First-principles data

Calculations on MgHfRhGa (F-43m, cubic) with DFT-HSE06 yield a calculated bandgap of 0.00 eV.

With DFT-HSE06, we obtain for Fe(SeO4)F (P-1, triclinic) a calculated bandgap of 4.01 eV.

Calculations on Bi2MoO4(TeO3)2 (C2/c, monoclinic) with r2SCAN+rVV10 yield a calculated bandgap of 2.61 eV.

Calculations on AgBiVO5 (C2/c, monoclinic) with DFT-HSE06 yield a calculated bandgap of 0.00 eV.

With DFT-HSE06, we obtain for Ba4YSbO8 (Cmmm, orthorhombic) a calculated bandgap of 4.70 eV.

With DFT-HSE06, we obtain for NaCu6InO8 (Pm-3, cubic) a calculated bandgap of 2.49 eV.

Calculations on FeRuO4 (I4_1md, tetragonal) with DFT-HSE06 yield a calculated bandgap of 1.53 eV.

With DFT-HSE06, we obtain for MgGa2I8 (C2/m, monoclinic) a calculated bandgap of 2.78 eV.